Calculated properties

r2SCAN+rVV10 run on HgPtS₂ (space group P2₁/c) finished: total magnetic moment per atom = 0.00 μ_B/atom
r2SCAN run on CaEu2Zn (space group P4/mmm) finished: maximum atomic magnetic moment μ_max = 6.95 Bohr magnetons, saturation magnetization = 0.00 T, modulus of the electron spin polarization P(EF) = 0.00 %, FM stabilisation energy against the most favourable competing order = -48 meV per magnetic atom
HSE06+D3 run on Sb₂S₃ (space group R-3m) finished: computed energy gap = 0.59 eV; vs observed: Sb2S3 (orthorhombic, Pnma): band gap = 1.7 eV (300 K)
r2SCAN run on NaTh₂S₃ (space group P-3m1), (0001) face, another termination finished: E_surf = 0.59 J/m²
r2SCAN run on WSi₂ (space group C2/m) finished: shear elastic modulus = 187 GPa, elastic modulus (E) = 444 GPa; vs observed: WSi2 (I4/mmm): shear modulus = 204 GPa, Young's modulus = 468 GPa
r2SCAN run on Tb₄Zr₂N₅ (space group P-3m1), (01-14) face finished: E_surf = 1.12 J/m²
PBEsol run on Zr₂TiGe₂C₂ (space group P-3m1) finished: cell volume per atom = 14.8 Å³/atom
a learned potential, on slabs that it relaxed and DFT didn't run on La3Pd3Pb2 (space group P63/mcm), face: (0 0 1) finished: area-weighted surface energy of the Wulff shape (MLIP-relaxed slabs, no DFT relaxation) = 0.96 J/m², area fraction of the dominant facet family in the Wulff shape (MLIP-relaxed slabs, no DFT relaxation) = 34 %, flatness of the Wulff construction from slabs optimized with a machine-learned interatomic potential and not with DFT = 1.09, elongation of the Wulff construction from slabs optimized with a machine learning interatomic potential but not with DFT = 1, sphericity of the equilibrium crystal shape from slabs relaxed with a machine-learning potential rather than DFT = 0.96, area fraction of {001} facets in the Wulff shape (MLIP-relaxed slabs, no DFT relaxation) = 4 %
DD-r2SCANH with spin-orbit coupling run on Li₂Ba₂Mg₂Al₂GeSiN₈ (space group C2) finished: offset of the lowest direct gap above the band gap computed with DD-r²SCANH = 0.13 eV
an optimally tuned hybrid with spin-orbit coupling run on Cu₂BeSnS₄ (space group I-4) finished: computed energy gap = 2.03 eV
learned potential, on a structure that it relaxed and DFT didn't run on NbRh₄Zn₅ (space group Cmmm), (100) face finished: E_ads of CO (MLIP energy and geometry, no DFT relaxation) = -1.65 eV
RPBE run on C49-TiSi₂ (remark: −0.73 eV on another face) finished: *CO adsorption energy ΔE from RPBE = -1.10 eV